{"compound": "the reaction Ir(EtCp)(chd)* + O* → Ir(cyclo[CH2CHCHCHCHCH])(EtCp)* + OH* on Ir(211)", "system": "chd: 1,3-cyclohexadiene", "method": "optB88-vdW//rev-vdW-DF2", "remark": "the same calculation in rev-vdW-DF2 missed its lab check; a much lower path may exist", "E_a relative to separately adsorbed reactants [eV]": 1.97}
{"compound": "amorphous phase of In-Ga-Zn-O with 3:1:1 cation stoichiometry", "system": "Zn atom (bonded to 4 O; 2.85 Å from the defect) at interstitial H (charge +1; as a hydroxyl; nearest metals Ga at 2.4 Å, Zn at 2.7 Å, Zn at 2.8 Å, Zn at 2.9 Å and Ga at 3.0 Å)", "method": "DFT (r2SCAN)", "remark": "such values missed their lab check; a learned potential made the glass", "⁶⁷Zn C_Q [MHz]": 28.4, "asymmetry η_Q of the quadrupole coupling tensor": 0.31}